Sr₃Au₄Ga₄ [Immm, #71] by r2SCAN meta-GGA -> modulus of elasticity in shear 21 GPa, E 56 GPa
NaNb₂O₄ (010) surface [Pbcm, #57] by BEEF-vdW, on RPBE's structures -> CO adsorption energy (BEEF-vdW) -0.43 eV
Ba2Cr3As2O2 [I4/mmm] by r2SCAN+rVV10 -> modulus of elasticity in shear 47 GPa, E 117 GPa
CsYMo2O8 [P2/c] by r2SCAN meta-GGA -> V/N 16.2 Å3/atom
pyrite-type MgTe₂, neutral vacant Mg site, under magnesium-rich conditions by r2SCAN+rVV10 -> formation enthalpy 3.66 eV
InGeSe [R-3m] by r2SCAN+rVV10 -> sliding energy barrier 1.58 meV/Å^2, sliding barrier ΔE_slide (larger value if there are two inequivalent gaps) 1.58 meV/Å^2
YB₂C₂ (101) surface [P4/mbm, #127] by r2SCAN meta-GGA -> surface formation energy 1.91 J/m^2
ordered Hf₀.₅Ti₀.₅C [R3̄m, #166], dilute solid solution of cobalt by GGA-PBEsol -> Co solution enthalpy 1.70 eV, solution energy of Co at the solubility limit 1.74 eV, Co impurity relaxation volume Ω_rel 8.2 Å^3
Pb₄Bi₂Se₇ [C2/m, #12] by r2SCAN+rVV10 -> magnetization M 0.00 μB/atom
RbMgCl₃ (101̄1) surface [P6₃/mmc, #194] by r2SCAN+rVV10 -> surface formation energy 0.34 J/m^2
Ti₆CN₃ [P2₁/m, #11] by r2SCAN meta-GGA -> ΔE_f -1.39 eV atom⁻¹
Ag₄Cd₃Sn₂Se₉ [P1, #1] by r2SCAN+rVV10 -> magnetization M 0.00 μB/atom
Ba₃MoN₃ [R3̄, #148] by r2SCAN meta-GGA -> theoretical band gap E_g 0.00 eV
Na₂InAlS₄ (100) surface [I4̄, #82] by r2SCAN meta-GGA -> ΔE_ads of undissociated CH₄ at the r²SCAN level -0.19 eV
1T-ZrTe₂ (0001) surface [P3̄m1, #164] by r2SCAN meta-GGA -> surface formation energy 0.05 J/m^2
Hf₄CO [P2₁/c, #14], interstitial H by GGA-PBEsol -> single-atom hydrogen binding energy in the host 0.73 eV, ΔV on adding one H atom -0.4 Å^3, ΔM_tot of the cell on adding one H atom 0.00 μ_B
Sr₃Ga₂O₆ [I4/mmm, #139] by evGW0 from r2SCAN -> minimum direct band gap (evGW0) 4.38 eV
Heusler Pd2TiAl [Fm-3m] by r2SCAN meta-GGA -> density ρ 7.98 g/cm^3, decomposition energy (negative if stable) -28 meV/atom, E_coh 4.89 eV atom⁻¹, density of states at the Fermi energy 0.82 per eV per atom
Pb₄SnTe₅ [I4/mmm, #139] by r2SCAN+rVV10 -> modulus of elasticity in shear 28 GPa, E 70 GPa
Sr₂GeO₄ [Pna2₁, #33], O self-interstitial by r2SCAN meta-GGA -> single-atom oxygen binding energy in the host -0.91 eV, ΔV on adding one O atom 9.8 Å^3, ΔM_tot of the cell on adding one O atom 0.00 μ_B
Th2Pt2Au [P4/mbm] by r2SCAN meta-GGA -> magnetization M 0.00 μB/atom
Al₂BiSb [I4̄2d, #122] by HSE06+D3 -> V/N 29.3 Å3/atom
ordered Sn₀.₂₅Si₀.₇₅ (001) surface [P4̄m2, #115] by r2SCAN+rVV10 (remark: may be polar) -> surface formation energy 1.19 J/m^2
MnGaAl2 [I4/mmm], (112) surface by r2SCAN meta-GGA -> F adsorption energy (r2SCAN) -1.399 eV